crystal; space group; functional; remark; result
Sr2Mg4BiSb3; Amm2; PBEsol+D3(BJ); -; "G_H 13.10 GPa; Hill Young's modulus E_H 35.61 GPa; max. Γ phonon freq. (computed cell) 313.9 cm-1; polycrystalline Poisson's ratio ν (Hill average) 0.359; longitudinal wave velocity of the polycrystalline aggregate 3.402 km s⁻¹; isotropic aggregate V_S 1.596 km s⁻¹"
ordered InP0.6As0.4; Imm2; GFN1-xTB (tight binding); without LO-TO splitting; highest optical phonon frequency at Γ 343 cm-1